Simulation summary

Compound & Symmetry & Case & Theory & Result \\
\hline
tetragonal HfCuSi2 & P4/nmm, #129 & under biaxial strain of +2.4% in the (001) plane, other dimensions fixed & GGA-PBEsol & lowest ω_opt(Γ) (< 0 if imaginary) 100.7 cm-1 \\
tetragonal IrCu & P4mm, #99 & - & GGA-PBEsol & ΔEf 0.14 eV/atom \\